Computed values

amorphous In-Zn-O with In:Zn = 1:5, Zn atom (bonded to 4 O; 3.67 Å from the defect) at an O vacancy holding one H (charge -1; as H on metal; the missing O was bonded to 2 In and 2 Zn; nearest metals Zn at 1.8 Å, Zn at 2.0 Å, In at 2.3 Å, In at 2.7 Å and Zn at 3.4 Å) | LAK on r²SCAN geometries (remark: such values missed their lab check; a learned potential made the glass; it may ionize in a larger cell; metals trap two of the electrons, and in HSE06 such forms are almost never as stable as charge +1) | ⁶⁷Zn C_Q: -11.4 MHz
amorphous Ga-Zn-O with Ga:Zn = 1:5, Zn atom (bonded to 4 O; to 5 O without the defect; 3.01 Å from the defect) at an O vacancy (charge 0; the missing O was bonded to 4 Zn; nearest metals Zn at 1.5 Å, Zn at 1.7 Å, Zn at 2.4 Å, Zn at 2.9 Å and Zn at 3.0 Å) | HSE06 on r²SCAN geometries (remark: such values missed their lab check; a learned potential made the glass; includes a lasting rearrangement of the glass) | ⁶⁷Zn C_Q: -10.7 MHz
amorphous In-Ga-Zn oxide (In:Ga:Zn = 2:1:3), Zn atom (bonded to 4 O; 3.77 Å from the defect) at interstitial H (charge +1; as a hydroxyl; nearest metals Zn at 2.3 Å, Ga at 2.5 Å, Ga at 2.6 Å, In at 2.6 Å and In at 2.9 Å) | HSE06 on r²SCAN geometries (remark: such values missed their lab check; a learned potential made the glass) | ⁶⁷Zn C_Q: 20.9 MHz
amorphous In-Zn oxide (In:Zn = 1:2), Zn atom (bonded to 3 O at 1.89 to 1.93 Å), defect-free, quenched sample 7 | r2SCAN (remark: such values missed their lab check; a learned potential made the glass) | ⁶⁷Zn C_Q: 51.6 MHz | EFG tensor asymmetry: 0.17
a-In–Ga–Zn–O with cation ratio In:Ga:Zn = 1:1:4, Zn atom (bonded to 4 O at 1.93 to 2.09 Å) (the higher in coupling of 2 such), pristine structure from quench run 6 | r2SCAN (remark: such values missed their lab check; a learned potential made the glass) | ⁶⁷Zn C_Q: 15.9 MHz | EFG tensor asymmetry: 0.82
amorphous In-Ga-Zn oxide (In:Ga:Zn = 1:3:6), Zn atom (bonded to 4 O; 2.47 Å from the defect) at interstitial H (charge +1; as a hydroxyl; nearest metals Zn at 2.5 Å, Zn at 2.5 Å, Zn at 2.6 Å, Ga at 3.1 Å and In at 3.6 Å) | HSE06 on r²SCAN geometries (remark: such values missed their lab check; a learned potential made the glass; includes a lasting rearrangement of the glass; the sign means little, as η is near 1) | ⁶⁷Zn C_Q: -26.5 MHz
amorphous In-Zn-O with In:Zn = 1:3, Zn atom (bonded to 4 O; 3.76 Å from the defect) at an O vacancy (charge 0; the missing O was bonded to 4 Zn; nearest metals Zn at 1.6 Å, Zn at 1.8 Å, Zn at 1.9 Å, Zn at 2.1 Å and Zn at 3.5 Å) | HSE06 on r²SCAN geometries (remark: such values missed their lab check; a learned potential made the glass; the sign means little, as η is near 1) | ⁶⁷Zn C_Q: -20.6 MHz
amorphous Ga-Zn-O with Ga:Zn = 1:2, Zn atom (bonded to 4 O; 3.67 Å from the defect) at an O vacancy holding one H (charge -1; as H on metal; the missing O was bonded to 1 Ga and 3 Zn; nearest metals Ga at 1.7 Å, Zn at 1.9 Å, Zn at 2.1 Å, Zn at 2.3 Å and Ga at 3.5 Å) | LAK on r²SCAN geometries (remark: such values missed their lab check; a learned potential made the glass; metals trap two of the electrons, and in HSE06 such forms are almost never as stable as charge +1) | ⁶⁷Zn C_Q: -6.8 MHz
amorphous Ga-Zn oxide (Ga:Zn = 2:1), Zn atom (bonded to 4 O; 3.93 Å from the defect) at an O vacancy holding one H (charge +1; as H on metal; the missing O was bonded to 2 Ga and 1 Zn; nearest metals Zn at 1.9 Å, Ga at 2.0 Å, Ga at 2.5 Å, Ga at 3.1 Å and Ga at 3.2 Å) | r2SCAN (remark: such values missed their lab check; a learned potential made the glass) | ⁶⁷Zn C_Q: -26.5 MHz | EFG tensor asymmetry: 0.30
amorphous Ga-Zn-O with Ga:Zn = 1:1, Zn atom (with a share of the trapped electrons; neighbours O at 1.92, 1.99 and 2.00 Å; nearest metal Zn at 2.55 Å; 1.64 Å from the defect) at an O vacancy (charge 0; the missing O was bonded to 1 Ga and 3 Zn; nearest metals Zn at 1.6 Å, Zn at 1.6 Å, Zn at 1.9 Å, Ga at 2.2 Å and Ga at 3.2 Å) | LAK on r²SCAN geometries (remark: such values missed their lab check; a learned potential made the glass) | ⁶⁷Zn C_Q: -14.8 MHz | EFG tensor asymmetry: 0.43
a-In–Ga–Zn–O with cation ratio In:Ga:Zn = 2:3:1, Zn atom (bonded to 4 O at 1.93 to 1.99 Å), pristine structure from quench run 4 | HSE06 on r²SCAN geometries (remark: such values missed their lab check; a learned potential made the glass) | ⁶⁷Zn C_Q: -14.2 MHz
amorphous In-Zn-O with In:Zn = 1:1, Zn atom (neighbours O at 2.08, 2.09, 2.10 and 2.20 Å; H at 1.70 Å; nearest metal Zn at 2.82 Å; 1.7 Å from the defect) at interstitial H (charge -1; as H on metal; nearest metals Zn at 1.7 Å, Zn at 1.8 Å, Zn at 2.8 Å, Zn at 3.1 Å and In at 3.5 Å) | r2SCAN (remark: such values missed their lab check; a learned potential made the glass; usually not the lowest form at this charge) | ⁶⁷Zn C_Q: 9.1 MHz | EFG tensor asymmetry: 0.46